We ran HSE06 on r²SCAN+rVV10 geometries on an α-In2Se3-type monolayer of AlInSe3 (Se-Al-Se-In-Se from the bottom) (the polar form is the one with its fourfold metal below, uniform polarization reversal at fixed lattice) (remark: not checked against measurements; not at this method's own saddle) and found that its energy barrier to reverse the polar form is 199.25 meV per 5-atom cell.